DFT results

La7 Mo7 O30 [R$\bar{3}$, No. 148] / r²SCAN+U / bulk modulus 115 GPa
In5 Ir2 Sr1 [Immm, No. 71] / r2SCAN meta-GGA / bulk modulus 71 GPa
Zr5Sn3 [P63/mcm] / r2SCAN meta-GGA / bulk modulus 111 GPa
CaSn4Te5 [I4/mmm] / r²SCAN+rVV10 / bulk modulus 45 GPa
Ge1 O4 Ti1 [P2/c, No. 13] / r2SCAN meta-GGA / bulk modulus 248 GPa
Au3 Ba1 Ge1 [P4/nmm, No. 129] / r2SCAN meta-GGA / bulk modulus 73 GPa
Al4 Fe3 Mn1 [I4/mmm, No. 139] / r2SCAN meta-GGA / bulk modulus 117 GPa
Pb3Ga4O12 [P-1] / r²SCAN+rVV10 / bulk modulus 168 GPa
Ge1 Mg2 N4 Si1 [Pmn2$_{1}$, No. 31] / r²SCAN+rVV10 / bulk modulus 176 GPa
As2 Ba3 O8 [R$\bar{3}$m, No. 166] / r2SCAN meta-GGA / bulk modulus 78 GPa
Cu2 O5 S2 Sc2 Sr3 [I4/mmm, No. 139] / r²SCAN+rVV10 / bulk modulus 104 GPa
Ca1 Cl2 Co4 O12 Te4 [C2/c, No. 15] / r²SCAN+U+rVV10 / bulk modulus 43 GPa
Ba3PdIn2 [C2/c] / r2SCAN meta-GGA / bulk modulus 25 GPa
Ir1 Na1 S2 [R$\bar{3}$m, No. 166] / r2SCAN meta-GGA / bulk modulus 78 GPa
La1 Li2 Si2 Zn2 [R$\bar{3}$m, No. 166] / r2SCAN meta-GGA / bulk modulus 54 GPa
ordered ZnTe$_{0.5}$S$_{0.5}$ [Cm, No. 8] / r2SCAN meta-GGA / bulk modulus 61 GPa
Sb4SiS8 [F-43m] / r²SCAN+rVV10 / bulk modulus 43 GPa
Sb5 Sc6 Se1 [C2/m, No. 12] / r2SCAN meta-GGA / bulk modulus 72 GPa
cubic perovskite AgMgF$_{3}$ [Pm$\bar{3}$m, No. 221] / r2SCAN meta-GGA / bulk modulus 93 GPa
Li4BaBi2 [R-3m] / r²SCAN+rVV10 / bulk modulus 28 GPa
chalcopyrite GaAlAs2 [I-42d] / r²SCAN+rVV10 / bulk modulus 76 GPa
Au1 Y3 [Pnma, No. 62] / r2SCAN meta-GGA / bulk modulus 52 GPa
Ba1 P3 [C2/m, No. 12] / r²SCAN+rVV10 / bulk modulus 48 GPa
Tl2HgSnSe4 [I-42m] / r²SCAN+rVV10 / bulk modulus 31 GPa
CuMnVO4 [Cmcm] / r²SCAN+U / bulk modulus 122 GPa
As1 Sc4 Te3 [I4/mmm, No. 139] / r²SCAN+rVV10 / bulk modulus 72 GPa
Mg4VO5 [I4/m] / r²SCAN+U / bulk modulus 171 GPa
Fe2 H6 La1 [P6/mmm, No. 191] / r2SCAN meta-GGA / bulk modulus 96 GPa
Ni1 Sn1 Tm1 [Pnma, No. 62] / r2SCAN meta-GGA / bulk modulus 103 GPa
Se2 Ta3 [I4/mmm, No. 139] / r²SCAN+rVV10 / bulk modulus 80 GPa
Mg8Pd [I4/mmm] / r2SCAN meta-GGA / bulk modulus 46 GPa
Co1 O4 P1 [Cc, No. 9] / r²SCAN+U+rVV10 / bulk modulus 20 GPa